Computed values

rev-vdW-DF2 gives a substitutional bromine impurity at the tellurium site (next to 6 Ge) in Sc2Ge2Te5 [P-3m1] (1/20 substitution) (remark: doubtful) a total magnetic moment per cell of 0.265 μB and a max. atomic spin moment m_s of 0.012 μB. DFT-PBE gives TaNbCN [Cm] a shortest interatomic distance d_min of 2.226 Å. DFT (r2SCAN) predicts that a neutral chromium-site vacancy (site 2 of 2) in MoCr3B4 [Amm2] (supercell size: 24 atoms, reference: pure elements) (remark: doubtful: it includes the strain energy of another functional's geometry) has a ΔE_f of 2.16 eV. DFT-PBEsol predicts that TaIrCo2 [P4/mmm] has a ΔH_f of -0.40 eV per atom. PW91 predicts that a (001)-oriented film of FeB (around 7 angstroms thick, outermost boron swapped out for gallium) has a DOS within ~0.2 eV of E_F of 0.682 states/eV per atom, an electron spin polarization in an energy window around E_F of -29.56 % and a max. atomic spin moment m_s of 1.774 μB. DFT-PBEsol gives In2GaAsSb2 [P3m1] a theoretical energy band gap of 0.00 eV. DFT-PBEsol gives Cs2IrCl6(111) surface [Fm-3m] (17.5 Å thick film) a DOS within ~0.2 eV of E_F of 0.760 states/eV per atom, an electron spin polarization in an energy window around E_F of -84.90 % and a max. atomic spin moment m_s of 0.602 μB. DFT-PBE predicts that a neutral molybdenum-site vacancy in ordered Hf0.5Zr0.5Mo2 [F-43m] (24-atom simulation cell) has a DOS within ~0.4 eV of E_F of 0.808 states/eV per atom. DFT-PBEsol predicts that Si5CGe4(100) surface [Imm2] (3.7 Å thick film) has a theoretical energy band gap of 0.70 eV. DFT-PBE gives ordered Sn0.5Ge0.5O2(001) surface [I4_1/a] (5.5 Å thick film) an avg. NN distance r_NN of 1.853 Å, a geometric slab thickness excluding atomic radii of 4.623 Å and a shortest interatomic distance d_min of 1.809 Å. DFT (r2SCAN) gives LaYO3 [P-3m1] a theoretical width of the largest electronic gap close to E_F of 4.042 eV and a theoretical HOMO-LUMO gap of 4.042 eV. DFT (LDA) predicts that an ultrathin sheet of 3R-WS2 [R3m] (thickness of 2 layers) (remark: doubtful) has an electron affinity (EA) of 3.96 eV. DFT-PBEsol predicts that a neutral hafnium-site vacancy in Ti2HfCN2 [P3m1] (supercell size: 24 atoms, reference: pure elements) has a ΔE_f of 5.49 eV. PBE+D3 predicts that ordered CsI0.5Br0.5 [I4/mmm] (with -0.8% equibiaxial strain applied parallel to (001)) has a theoretical width of the largest electronic gap close to E_F of 4.368 eV and a theoretical HOMO-LUMO gap of 4.368 eV. DFT-PBEsol gives ZrNi4As2 [P4_2/mnm] a volume per atom of 13.0 Å³ per atom. DFT (r2SCAN) gives ordered AlSb0.75As0.25 [P-43m] a hole effective mass (harmonic mean over directions) of 0.207 mₑ, an isotropic shear modulus μ (Hill approximation) of 34.89 GPa, an aggregate Young's modulus Y (VRH) of 87.65 GPa, a maximum zone-centre vibrational frequency of the computational cell of 357.9 1/cm, an AlAs–AlSb mixing energy (F-43m endmembers as reference) of 27.52 meV/atom and a Poisson's ratio (Hill) of 0.256.